Ba2Sr3Pd (100) (Immm), 8.8 Å film by r2SCAN+SOC -> WF 2.46 eV
Sb6SeTe8, neutral Sb vacancy (next to 1 Se and 5 Te) in a sheet, 30-atom cell, from the pure elements by r2SCAN -> ΔEf 1.53 eV
GdAgCu4 (F-43m), Au atom occupying a Cu lattice site, 1 in 16 by HSE06 -> substitutional energy -0.62 eV
RbAlPH (11-20) (P6_3mc), 5.9 Å film by HSE06 -> theoretical electronic band gap 1.80 eV
TiFe2In (P4/mmm), (110) surface, 8.5 Å film by LDA -> WF 4.67 eV
La4SbP2Se (P2/m), neutral Sb on the Se site, 32-atom cell by r2SCAN -> mean outward NN displacement Δr around the defect 0.035 angstrom, displacement d_max of the most displaced host atom 0.044 angstrom
FeCu2Al4 (I4/mmm), Co atom occupying a Cu lattice site, 10% Co by HSEsol -> DOS near EF (about ±0.4 eV) 0.340 states/eV per atom
WFePd6 (P4/mmm), neutral W vacancy, 32-atom cell, from the pure elements by PBEsol -> ΔEf 0.00 eV